Calculated properties

Si on Ga's site near the interface of amorphous Al2O3 on amorphous InGa3Zn2O8, 2.0 Å into the amorphous InGa3Zn2O8 from interface 1 by TASK (remark: one site in one model; shallow levels aren't counted) → lowest-formation-energy charge state across the whole amorphous InGa3Zn2O8 band gap 1 e
O vacancy decorated with H and F near the interface of amorphous HfO2 on amorphous InGa3Zn2O8, 0.2 Å from interface 1 on the amorphous HfO2 side by DFT-HSE06 (remark: one site in one model; shallow levels aren't counted) → lowest-formation-energy charge state across the whole amorphous InGa3Zn2O8 band gap 2 e